Calculated properties

Task: estimate the r2SCAN+U result for MgFeIrO₆ [#163].
Answer: plasma energy 1.47 eV, Fermi-surface rms average of v_F 1.73 ×10⁵ m/s, ρ_0 × λ 42.2 ×10⁻¹⁶ Ω m², lowest plasma frequency ω_p 1.45 eV, max. plasma freq. 1.51 eV and electrical resistivity times electron mean free path (ρ·λ) for transport along the best axis 38.3 ×10⁻¹⁶ Ω m²

Task: estimate the r2SCAN meta-GGA result for HfPd₂Si₂ [#139].
Answer: hafnium 5d density of states at the Fermi energy per eV per hafnium atom 0.82, palladium 4d density of states at the Fermi energy per eV per palladium atom 0.32 and silicon 3p density of states at the Fermi energy per eV per silicon atom 0.23